Simulation summary

Crystal, Symmetry, Functional, Bulk modulus [GPa]
Li3NpO4, "Fmmm, No. 69", SevenNet-l3i5 (machine-learned potential), 87
NiAgCu2In2, "P3m1, No. 156", PBEsol, 123
Ta4ZnSnC2, "P-6m2, No. 187", PET-OMAD-S (machine-learned potential), 174
PdNi4Ag, "F-43m, No. 216", EAM (force field), 145